DFT results

Q: What does HSE06 on r²SCAN geometries give for a Ga atom (bonded to 5 O at 1.83 to 2.05 Å) in amorphous Ga-Zn oxide (Ga:Zn = 5:1) (defect-free, quenched sample 4) (remark: such values missed their lab check; a learned potential made the glass)?
A: The quadrupole coupling C_Q of ⁷¹Ga is 13.9 MHz.

Q: What does LAK on r²SCAN geometries give for a Ga atom (bonded to 5 O; 3.07 Å from the defect) at an O vacancy with one H 3.0 Å away (charge -1; as H on metal; the missing O was bonded to 3 Ga; the metals nearest to the vacant site are Ga at 1.0 Å, Ga at 1.8 Å, Ga at 2.5 Å, Ga at 3.0 Å and Ga at 3.2 Å) in amorphous Ga2O3 (remark: such values missed their lab check; a learned potential made the glass; metals trap two of the electrons; includes a lasting rearrangement of the glass)?
A: The quadrupole coupling C_Q of ⁷¹Ga is -11.8 MHz.

Q: What does r2SCAN meta-GGA give for a Ga atom (bonded to 4 O at 1.83 to 1.88 Å) in Ga-Zn-O in the amorphous phase (Ga:Zn at. ratio 2:1) (sample 4, generated by quenching, no defect introduced) (remark: such values missed their lab check; a learned potential made the glass)?
A: The quadrupole coupling C_Q of ⁷¹Ga is 6.2 MHz and the field-gradient asymmetry η is 0.24.

Task: estimate the HSE06 on r²SCAN geometries result for a Ga atom (bonded to 4 O; 3.62 Å from the defect) at an O vacancy holding one H (charge -1; as H on metal; the missing O was bonded to 1 In, 1 Ga and 1 Zn; nearest metals Zn at 1.7 Å, Ga at 1.9 Å, In at 2.6 Å, Ga at 3.0 Å and Ga at 3.4 Å) in amorphous In-Ga-Zn oxide (In:Ga:Zn = 1:2:1) (remark: such values missed their lab check; a learned potential made the glass; it may ionize in a larger cell; metals trap two of the electrons, and in HSE06 such forms are almost never as stable as charge +1; the sign means little, as η is near 1).
Answer: quadrupole coupling C_Q of ⁷¹Ga -11.9 MHz